clean W(110) vs. amorphous Ta$_2$O$_5$ with 4.7 OH/nm², initial uptake of tetrakis(dimethylamido)hafnium after the inhibitor acetylacetone (enol) (100 Pa; a full layer wherever it stays), precursor at 10 Pa by transition-state theory on r²SCAN+rVV10 (no better than guessing on published processes) (remark: this method missed its lab check on sticking probabilities; first steps on ideal surfaces, not a film's selectivity; one patch of a glass that a learned potential made; the limits are for a further step that takes 1 s or no time; the slab has a lower form; this approach missed its lab check on selectivity; uptake on W(110) may be too high) -> lower limit of log10 of the uptake rate on W(110) over that on Ta2O5 (150 °C) -21.2, upper limit of log10 of the uptake rate on W(110) over that on Ta2O5 (150 °C) -13.9